Crystal & Symmetry & Case & Theory & Density of states within about 0.4 eV of the Fermi level [states/eV per atom] \\
\hline
CaScPt4 & F-43m & Sr-for-Ca substitution, 1 of 4 replaced & LDA & 0.661 \\